Computed values

ωB97M-V//PBE0-D3(BJ) run on the gas-phase reaction Al(hfac)3 + H2O → Al(OH)(hfac)2 + Hhfac, hfac: hexafluoroacetylacetonato (remark: not checked against measurements; the saddle lies below the separated products; the barrier from the reactants' complex may be much higher) finished: Δ‡H (one step, 298 K, from separated reactants) = 88.6 kJ/mol, Δ‡G (one step, 298 K, 1 bar, from separated reactants) = 128 kJ/mol, Δ‡G (one step, 500 K, 1 bar, from separated reactants) = 157 kJ/mol, Δ‡G (one step, 700 K, 1 bar, from separated reactants) = 186 kJ/mol
r2SCAN-D4//ωB97X-D3(BJ) run on gas-phase reaction HfI4 + cyclo[OSiH2OSiH2] → Hf(OSiH2OSiH2I)I3, second reactant: a molecular model of a siloxane ring of two Si; surface modeled: silica (remark: not checked against measurements) finished: Δ‡H at 298 K (singlet PES, referenced to separated reactants) = -36.7 kJ/mol
PBE0-D3(BJ)//ωB97X-D3(BJ) run on gas-phase oxidative addition Ir(MeCp) + CH3OH → IrH(CH3O)(MeCp) (remark: the same calculation in ωB97M-V missed its lab check on activation energies; strong spin-orbit coupling is left out) finished: Δ‡H at 298 K (singlet PES, referenced to separated reactants) = -70.5 kJ/mol
rev-vdW-DF2//PBE0-D3(BJ) run on gas-phase reaction SiCl3OCH(CH2N(CH3)2)(CH3) → CH3N(CH3)CH2CHCH2 + SiCl3OH (remark: the same calculation in ωB97M-V missed its lab check on main-group barriers) finished: ΔH‡_298 (single step) = 194.1 kJ/mol
ωB97M-V//ωB97X-D3(BJ) run on silyl-transfer reaction SiH2I2 + Si2H6 → SiH3SiHI2 + SiH4 in the gas phase (remark: not checked against measurements) finished: Δ‡H at 298 K (singlet PES, referenced to separated reactants) = 242.3 kJ/mol
ωB97M-V//PBE0-D3(BJ) run on gas-phase reaction ZnCl(O2CH) → ZnHCl + CO2 (remark: not checked against measurements) finished: ΔH^‡(298 K), single step = 149.5 kJ/mol, one-step free-energy barrier, ΔG‡, at T = 298 K and p = 1 bar = 148 kJ/mol, one-step free-energy barrier, ΔG‡, at T = 500 K and p = 1 bar = 147 kJ/mol, one-step free-energy barrier, ΔG‡, at T = 700 K and p = 1 bar = 147 kJ/mol
ωB97M-V//PBE0-D3(BJ) run on the gas-phase reaction Al(dmap)Cl2 → AlHCl2 + CH3N(CH3)CH2C(CH3)O, dmap: 1-dimethylamino-2-propoxide (remark: this method missed its lab check on main-group barriers; the saddle lies below the separated products) finished: ΔH‡_298 (single step) = 244.5 kJ/mol
r2SCAN-D4//ωB97X-D3(BJ) run on gas-phase abstraction reaction of AlF3 with CH3 to give AlF2 and CH3F (remark: the same calculation in ωB97M-V missed its lab check on activation energies; the saddle lies below the separated products) finished: enthalpy barrier at 298 K with respect to the free reactants on the doublet potential energy surface = 176.8 kJ/mol